Task: estimate the GFN1-xTB (tight binding) result for the molybdenum titanium carbide MoTi$_3$C$_4$ (space group I4/mmm).
Answer: lowest q = 0 optical phonon frequency ν$_{opt}$ (minus sign if imaginary) 198.6 cm⁻¹

Q: What does r²SCAN give for Pb$_4$Si$_3$C (space group P3m1)?
A: The E$_{form}$ is 0.73 eV atom⁻¹.

Q: What does PET-OMAD-S (machine-learned potential) give for intermetallic Mg$_5$Li (space group P$\bar{6}$2m)?
A: The E$_{form}$ is -0.02 eV atom⁻¹.

Task: estimate the HISS+SOC result for Ge3Si6C (space group Cm).
Answer: theoretical band-gap energy 0.87 eV

Task: estimate the optB88-vdW result for In2SeS (space group P2/m).
Answer: hole conductivity effective mass (directional harmonic mean) 0.167 m₀

Q: What does MS2 give for Mg3CdO4 (space group P-43m) (on the lattice of Mg3ZnO4)?
A: The theoretical band-gap energy is 2.46 eV.

Task: estimate the GGA-PBEsol result for the iridium rhodium copper silicide IrRhCuSi (space group F$\bar{4}$3m).
Answer: E$_{form}$ -0.47 eV atom⁻¹

Q: What does B3PW91 give for Ag$_2$ZnGeSe$_4$ (space group I$\bar{4}$2m)?
A: The theoretical direct gap E$_g$,dir is 1.075 eV.

Task: estimate the WC result for CaLaAsS (space group R3m).
Answer: CBM effective mass 0.32 m₀

Task: estimate the rev-vdW-DF2 result for Ag2CdSnSe4 (space group I-42m).
Answer: E$_{form}$ -0.28 eV atom⁻¹
As measured, Ag2CdSnSe4 (orthorhombic, Cmc21) has a formation enthalpy of -300.8 kJ/mol (298 K, EMF).

Q: What does PET-OMat-S (machine-learned potential) give for Al$_2$B$_3$N$_5$ (space group R3m)?
A: The lattice thermal conductivity at 300 K, averaged over x, y and z is 73.83 W/mK, the in-plane (⊥ c) lattice thermal conductivity at 300 K is 86.58 W/mK and the directionally averaged lattice thermal conductivity at 300 K without isotope scattering is 76.68 W/mK.

Task: estimate the HSE06 result for the barium strontium copper oxide Ba$_2$SrCu$_3$O$_6$ (space group C2/m).
Answer: E$_{form}$ -1.58 eV atom⁻¹